Calculated properties

Crystal; Space group; Case; Method; E_vac − E_CBM [eV]
titanium vanadium oxide Ti₂VO₆; P4₂/mnm, tetragonal; (101) facet, outermost layer a half-occupied layer of V, subsurface O, from the bulk band edges; r²SCAN+U; 5.25